Simulation summary

ordered HfSb$_{0.5}$As$_{0.25}$P$_{0.25}$, (11$\bar{2}$0)-cut slab, ≈8 Å thick, P → B substitution at the outermost P sites
functional: DFT (PBEsol)
work function Φ: 4.18 eV

Sr$_{2}$RuGa$_{3}$ (P6$_{3}$/mmc, no. 194), (10$\bar{1}$0)-oriented surface, thickness t = 14.9 Å
functional: BEEF-vdW
work function Φ: 2.62 eV

Nb$_{3}$Au$_{2}$, (110)-cut slab, ~10 Å thick
functional: DFT (PBEsol)
work function Φ: 4.73 eV

CsRu$_{2}$As$_{2}$ (I4/mmm, no. 139), (101)-oriented surface, thickness t = 7.7 Å
functional: HSE06 hybrid DFT
work function Φ: 3.93 eV

ZrSnTe$_{4}$ (Imma, no. 74), (110)-oriented surface, thickness t = 8.4 Å
functional: DFT (PBEsol)
work function Φ: 5.25 eV

Mg2ScZn (P4mm), (110) surface, 4.4 Å film
functional: HSEsol
work function Φ: 3.44 eV

SrTl$_{3}$, (111)-cut slab, ~8 Å thick
functional: LDA+SOC
work function Φ: 3.46 eV

CuZn$_{8}$ (I4/mmm, no. 139), (100)-oriented surface, thickness t = 8.0 Å
functional: rMS-RPBEl
work function Φ: 4.07 eV

Co$_{4}$PtNi$_{2}$ (R3m, no. 160), (11$\bar{2}$0)-oriented surface, thickness t = 3.8 Å
functional: r2SCAN meta-GGA
work function Φ: 4.55 eV

RbMnP (P4/nmm, no. 129), (100)-oriented surface, thickness t = 13.4 Å
functional: r2SCAN meta-GGA
work function Φ: 2.56 eV

RuAl2 (Fddd), (100) surface, 10.6 Å film
functional: HSE06 hybrid DFT
work function Φ: 4.61 eV

YbAuSb, (10-10) film, about 8 Å thick
functional: DFT (PBEsol)
work function Φ: 4.41 eV